{"compound": "O_i in amorphous InGaZnO4 with a low mass density of 4.75 g/cm³", "system": "at a site where it rests at charge 0 as a peroxide ion, with O bonded to Ga at 1.90 Å, In at 2.28 Å, and O bonded to Zn at 2.15 Å, In at 2.25 Å, In at 2.26 Å", "method": "HSE06 (relaxed in HSE06)", "remark": "a learned potential made the glass; not checked against measurements, and a related check on crystals missed; one site in one model; includes a lasting rearrangement of the glass", "charge-state transition level (-1/-2) under the CBM [eV]": 1.54, "charge-state transition level (0/-2) referenced to the VBM [eV]": 1.49, "charge-state transition level (-1/-2) referenced to the VBM [eV]": 1.10}